When PdTe5 (space group P2/m) (+1.8% shear strain between [100] and [010]) is calculated with PBEsol, the density of states within about 0.2 eV of the Fermi level is 0.435 states/eV per atom, the energy relative to the unstrained cell is 1.124 meV/atom and the shear stress is 0.684 GPa.

We ran SCAN+rVV10 on CaY2AlO (space group P4/mmm) and found that its density of states within about 0.2 eV of the Fermi level is 0.403 states/eV per atom.

We ran PBEsol+SOC on tetragonal CaFe₂Si₂ (space group I4/mmm, tetragonal) ([100] axis strained by +2%, remaining dimensions unchanged) and found that its density of states within about 0.2 eV of the Fermi level is 0.879 states/eV per atom, its largest spin moment on one atom is 1.484 μB and its largest orbital moment on one atom, in size is 0.044 μB.

We ran PBEsol on hexagonal HfZr₂ (space group P6/mmm, hexagonal) (-1.5% biaxial (0001) strain at constant perpendicular cell length) and found that its density of states within about 0.2 eV of the Fermi level is 0.734 states/eV per atom, its mean Fermi velocity is 4.075 10⁵ m/s, its energy relative to the unstrained cell is 8.320 meV/atom and its mean in-plane stress, positive in tension is -4.248 GPa.

When trigonal In₃Bi₂ (space group P-3m1, trigonal) (keeping the In₃Sb₂ lattice) is calculated with PBEsol+D3, the density of states within about 0.2 eV of the Fermi level is 0.397 states/eV per atom.

We ran PBEsol on tetragonal BaAuZn₂Si (space group I4mm, tetragonal) and found that its density of states within about 0.2 eV of the Fermi level is 0.369 states/eV per atom, its shear modulus (Hill average) is 34.23 GPa, its Young's modulus (Hill average) is 88.86 GPa, its elastic constant C11 is 122.3 GPa, its elastic constant C12 is 34.15 GPa and its elastic constant C13 is 60.42 GPa.

We ran PBEsol on CaRuCoSi2 (space group I-4m2) and found that its density of states within about 0.2 eV of the Fermi level is 0.557 states/eV per atom, its shear modulus (Hill average) is 73.23 GPa, its Young's modulus (Hill average) is 184.0 GPa, its elastic constant C11 is 224.9 GPa, its elastic constant C12 is 94.80 GPa and its elastic constant C13 is 82.16 GPa.

When tetragonal Ag₄SnSb (space group P4/mmm, tetragonal) ((110)-plane biaxial strain: +1.5%) is calculated with r2SCAN+SOC, the density of states within about 0.2 eV of the Fermi level is 0.335 states/eV per atom and the mean in-plane stress, positive in tension is 1.102 GPa.

We ran PBEsol on orthorhombic Ni₅Ge (space group Cmmm, orthorhombic) and found that its density of states within about 0.2 eV of the Fermi level is 1.245 states/eV per atom, its spin polarisation near the Fermi level is -26.79 %, its shear modulus (Hill average) is 82.90 GPa, its Young's modulus (Hill average) is 221.1 GPa, its largest spin moment on one atom is 0.182 μB and its Poisson's ratio (Hill average) is 0.334.

When orthorhombic TiMoGe₂Si₂ (space group Amm2, orthorhombic) (-1% [001] uniaxial strain) is calculated with PBEsol, the density of states within about 0.2 eV of the Fermi level is 0.418 states/eV per atom, the energy relative to the unstrained cell is 1.494 meV/atom and the uniaxial stress, positive in tension is -3.275 GPa.

When cubic Co₇Al (space group Fm-3m, cubic) is calculated with r2SCAN, the density of states within about 0.2 eV of the Fermi level is 0.669 states/eV per atom, the spin polarisation near the Fermi level is -63.53 % and the largest spin moment on one atom is 1.914 μB.

When rhombohedral AlLaPtAu (space group R3m, rhombohedral) is calculated with HSE06, the density of states within about 0.2 eV of the Fermi level is 0.490 states/eV per atom and the mean Fermi velocity is 6.661 10⁵ m/s.

We ran r2SCAN on A15 V₃Pd (space group Pm-3n, cubic) and found that its density of states within about 0.2 eV of the Fermi level is 1.502 states/eV per atom.

When MgScInZn (space group Pmmm) is calculated with AM05, the density of states within about 0.2 eV of the Fermi level is 0.495 states/eV per atom and the mean Fermi velocity is 6.235 10⁵ m/s.

When MnP-type PdSi (space group Pnma) is calculated with r2SCAN-L, the density of states within about 0.2 eV of the Fermi level is 0.287 states/eV per atom.

We ran LDA on tetragonal NiInSn (space group I4/mmm, tetragonal) and found that its density of states within about 0.2 eV of the Fermi level is 0.377 states/eV per atom.